DFT results

formula; symmetry; theory; result
Cu2YLa2; P4/mbm; r2SCAN; "elastic constant (C11) 60.3 GPa; elastic constant (C12) 56.2 GPa; elastic constant (C13) 36.4 GPa; elastic constant (C33) 74.7 GPa; elastic constant (C44) 14.1 GPa; elastic constant (C66) 19.1 GPa"
RbNa2Mn3(P2O7)2Cl; C2/c; r2SCAN+U; "electrons per atom (filled shells, Rb 4p) 6.0; band centre from the valence band top (filled shells, Rb 4p) -9.89 eV; electrons per atom (filled shells, Mn 3d) 5.2; band centre from the valence band top (filled shells, Mn 3d) -2.25 eV; electrons per atom (filled shells, P 3p) 1.1; band centre from the valence band top (filled shells, P 3p) -6.30 eV"